Computed values

Compound & Symmetry & Method & Result \\
\hline
CuSr₂O₂Br & R3̄m, no. 166 & r2SCAN+U+rVV10 & volumetric mass density 4.42 g/cm³; energy above the convex hull of competing phases 10 meV atom⁻¹ \\
Ni₆WV & Pmm2, no. 25 & r²SCAN & shear modulus μ 99 GPa; modulus of elasticity in tension 263 GPa \\